At the PBEsol+DMFT level, Sc2Ni2Ge (Immm, No. 71) shows a maximum long-time d-shell magnetic moment in the paramagnetic phase of 0.036 μ_B, a largest instantaneous d-shell magnetic moment of 0.992 μ_B and a ratio of the quasiparticle effective mass to the band mass of 1.086.
According to PBEsol+DMFT, LaPdPt4 (Cmmm) has a maximum long-time d-shell magnetic moment in the paramagnetic phase of 0.050 μ_B, a largest instantaneous d-shell magnetic moment of 0.789 μ_B and a ratio of the quasiparticle effective mass to the band mass of 1.020.
At the PBEsol+DMFT level, Ti3Co2Ir3 (P-62m) shows a maximum long-time d-shell magnetic moment in the paramagnetic phase of 0.154 μ_B, a largest instantaneous d-shell magnetic moment of 1.579 μ_B and a ratio of the quasiparticle effective mass to the band mass of 1.176.
According to PBEsol+DMFT, Cu2CdVS2Se2 (Fmm2, No. 42) has a maximum long-time d-shell magnetic moment in the paramagnetic phase of 1.349 μ_B, a largest instantaneous d-shell magnetic moment of 2.120 μ_B and a ratio of the quasiparticle effective mass to the band mass of 2.428.
At the PBEsol+DMFT level, CoMn8 (I4/mmm) (remark: not the ground state) shows a maximum long-time d-shell magnetic moment in the paramagnetic phase of 0.648 μ_B, a largest instantaneous d-shell magnetic moment of 2.123 μ_B and a ratio of the quasiparticle effective mass to the band mass of 1.764.
According to PBEsol+DMFT, NbWPd2 (Pmmm, No. 47) has a maximum long-time d-shell magnetic moment in the paramagnetic phase of 0.053 μ_B, a largest instantaneous d-shell magnetic moment of 1.737 μ_B and a ratio of the quasiparticle effective mass to the band mass of 1.060.
At the PBEsol+DMFT level, NiSi2 (Fm-3m, No. 225) (+2% axial strain in the [110] direction) shows a maximum long-time d-shell magnetic moment in the paramagnetic phase of 0.025 μ_B, a largest instantaneous d-shell magnetic moment of 0.974 μ_B and a ratio of the quasiparticle effective mass to the band mass of 1.062.
At the PBEsol+DMFT level, Ti6O (P-31m) shows a maximum long-time d-shell magnetic moment in the paramagnetic phase of 0.115 μ_B, a largest instantaneous d-shell magnetic moment of 1.648 μ_B and a ratio of the quasiparticle effective mass to the band mass of 1.247.
According to PBEsol+DMFT, Mo2W7 (P-3m1) has a maximum long-time d-shell magnetic moment in the paramagnetic phase of 0.063 μ_B, a largest instantaneous d-shell magnetic moment of 1.714 μ_B and a ratio of the quasiparticle effective mass to the band mass of 1.020.
According to PBEsol+DMFT, RbMgRhCl6 (P312) has a maximum long-time d-shell magnetic moment in the paramagnetic phase of 0.012 μ_B and a largest instantaneous d-shell magnetic moment of 1.083 μ_B.
At the PBEsol+DMFT level, Ti4PtLi (P4/mmm, No. 123) ((110) in-plane biaxial strain of -2.4%) shows a maximum long-time d-shell magnetic moment in the paramagnetic phase of 0.111 μ_B, a largest instantaneous d-shell magnetic moment of 1.714 μ_B and a ratio of the quasiparticle effective mass to the band mass of 1.158.
At the PBEsol+DMFT level, Ti4Cr4C3N (I4mm) shows a maximum long-time d-shell magnetic moment in the paramagnetic phase of 0.258 μ_B, a largest instantaneous d-shell magnetic moment of 1.961 μ_B and a ratio of the quasiparticle effective mass to the band mass of 1.236.